Crystal, Symmetry, System, Functional, Result
orthorhombic ScCo, Cmcm, -, MACE-MPA-0 (machine-learned potential), ΔHf -0.26 eV/atom
TiMnTe4, P-3m1, +3% biaxial strain in the (0001) plane, BEEF-vdW, strain energy 8.719 meV atom⁻¹; mean in-plane stress (negative in compression) 1.639 GPa
trigonal Co2AlSi2, P-3m1, -, r2SCAN meta-GGA, N(E) within ~0.2 eV of EF 0.284 states/eV per atom; arithmetic mean of the Voigt and Reuss shear moduli 113.2 GPa; E_VRH 284.8 GPa; elastic stiffness coefficient c11 345.7 GPa; elastic stiffness coefficient c12 98.10 GPa; elastic stiffness coefficient c13 113.1 GPa
cubic MnRh2S4, Fd-3m, -, LDA (VWN), calculated Eg (direct) 0.510 eV